When GeMg2O4 (Fd-3m, cubic) is calculated with NEVPT2, the Ni²⁺ ³A_2 → ³T_2 transition energy is 1.163 eV, the Ni²⁺ ³T_1(F) absorption band energy is 1.96 eV and the Ni²⁺ ³T_1(P) band position is 3.53 eV.
We ran NEVPT2 on AlMg30NaO32 (P4/mmm, tetragonal) and found that its Ni²⁺ ³A_2 → ³T_2 transition energy is 1.152 eV, its Ni²⁺ ³T_1(F) absorption band energy is 2.02 eV and its Ni²⁺ ³T_1(P) band position is 3.57 eV.
We ran NEVPT2 on ordered Mg0.5Cd0.5O (R-3m, rhombohedral) and found that its Ni²⁺ ³A_2 → ³T_2 transition energy is 1.081 eV, its Ni²⁺ ³T_1(F) absorption band energy is 1.82 eV and its Ni²⁺ ³T_1(P) band position is 3.40 eV.
We ran NEVPT2 on β-Mg2O7P2 and found that its Ni²⁺ ³A_2 → ³T_2 transition energy is 0.806 eV, its Ni²⁺ ³T_1(F) absorption band energy is 1.41 eV and its Ni²⁺ ³T_1(P) band position is 3.08 eV.
We ran NEVPT2 on Mg6O8Si (Fm-3m, cubic) and found that its Ni²⁺ ³A_2 → ³T_2 transition energy is 1.156 eV, its Ni²⁺ ³T_1(F) absorption band energy is 1.96 eV and its Ni²⁺ ³T_1(P) band position is 3.51 eV.
When MgO4Te (P2_1/c, monoclinic) is calculated with NEVPT2, the Ni²⁺ ³A_2 → ³T_2 transition energy is 0.927 eV, the Ni²⁺ ³T_1(F) absorption band energy is 1.64 eV and the Ni²⁺ ³T_1(P) band position is 3.31 eV.
When HfMgO3 (R-3, rhombohedral) is calculated with NEVPT2, the Ni²⁺ ³A_2 → ³T_2 transition energy is 0.907 eV, the Ni²⁺ ³T_1(F) absorption band energy is 1.55 eV and the Ni²⁺ ³T_1(P) band position is 3.18 eV.
We ran NEVPT2 on rock-salt MgO and found that its Ni²⁺ ³A_2 → ³T_2 transition energy is 1.144 eV, its Ni²⁺ ³T_1(F) absorption band energy is 1.95 eV and its Ni²⁺ ³T_1(P) band position is 3.49 eV.
We ran NEVPT2 on BaMg2O3 (P-3m1) and found that its Ni²⁺ ³A_2 → ³T_2 transition energy is 0.906 eV, its Ni²⁺ ³T_1(F) absorption band energy is 1.54 eV and its Ni²⁺ ³T_1(P) band position is 3.17 eV.
We ran NEVPT2 on LN-type O3TiZn and found that its Ni²⁺ ³A_2 → ³T_2 transition energy is 1.089 eV, its Ni²⁺ ³T_1(F) absorption band energy is 1.84 eV and its Ni²⁺ ³T_1(P) band position is 3.42 eV.
We ran NEVPT2 on beta-MgMoO4 (C2/m, monoclinic) and found that its Ni²⁺ ³A_2 → ³T_2 transition energy is 0.964 eV, its Ni²⁺ ³T_1(F) absorption band energy is 1.64 eV and its Ni²⁺ ³T_1(P) band position is 3.27 eV.
When Al10MgO16 (Cm, monoclinic) is calculated with NEVPT2, the Ni²⁺ ³A_2 → ³T_2 transition energy is 1.314 eV, the Ni²⁺ ³T_1(F) absorption band energy is 2.19 eV and the Ni²⁺ ³T_1(P) band position is 3.73 eV.